Simulation summary

r2SCAN predicts that the Ag-Cu compound Ag$_5$Cu (Amm2, #38) has a density of states within about 0.4 eV of the Fermi level of 0.268 states/eV per atom.

PBEsol predicts that substitutional bismuth on the antimony site (site 1 of 2) in Y$_8$Sb$_3$Te$_4$ (C2/m, #12) (1 in 6) has a density of states within about 0.4 eV of the Fermi level of 0.468 states/eV per atom.